DFT results

Crystal  Symmetry  Case  Functional  Remark  DOS within ~0.4 eV of EF [states/eV per atom]
Al5Rh2  P63/mmc  -  HLE17  -  0.187
AgO4S  P-1  V_O^0 (site 4 of 4), 36-atom simulation cell  r2SCAN  -  0.280
HfTe3  P21/m  Ti substituting for Hf, 1 in 8  optB88-vdW  -  0.330
Ba2IrO4  I4/mmm  -  r2SCAN  -  0.467
Ag2Cu3  P4/nmm  Mg_Ag (13-fold site), 1 in every 16 substituted  r2SCAN  -  0.285
ordered Ge0.5Si3.5C  R3m  V_Si^0 (site 2 of 7), 30-atom simulation cell  PBEsol  -  0.181
HfMo3Si8Ti4  Pmm2  In_Si (site 2 of 4), 1 in every 16 substituted  MS1  -  0.536
Al4CoFe2  I4/mmm  V_Co^0, 28-atom simulation cell  PBEsol  doubtful: the average over energy may be far from the value at the Fermi level itself, and can even change the other way  0.782
MoS2TaTe2  -  Sc_Ta in a sheet, 1 in every 6 substituted  PBEsol  -  0.601
NbCoAl5  P4/mmm  neutral Nb-on-Co antisite, 28-atom cell  r2SCAN+rVV10  -  0.482
CGe6Si5  Pm  P_Si (site 2 of 5), 1 in every 10 substituted  LDA  -  0.154
Au2Nb  P6/mmm  -  rMS-RPBEl  -  0.353